Computed values

We ran SCAN+rVV10 on LiLuS2 [I41/amd] and found that its direction-averaged hole mass mh (harmonic mean) is 0.552 m₀.

When KRbAl2O4 [I-4] is calculated with PBEsol, the direction-averaged hole mass mh (harmonic mean) is 1.941 m₀, the Hill-averaged shear modulus GH is 30.22 GPa, the Hill-averaged Young's modulus is 79.55 GPa, the highest phonon frequency at q = 0 for the cell used in the calculation is 845.0 cm^-1, the mixing energy relative to RbAlO2 and KAlO2 in the I-42d structure is 4.811 meV atom⁻¹ and the νH is 0.316.

We ran PBEsol+SOC on cubic perovskite BaSiO3 and found that its direction-averaged hole mass mh (harmonic mean) is 0.573 m₀.

We ran r2SCAN+D3(BJ) on La4Ge2Br3Cl [Cm, #8] and found that its direction-averaged hole mass mh (harmonic mean) is 0.956 m₀.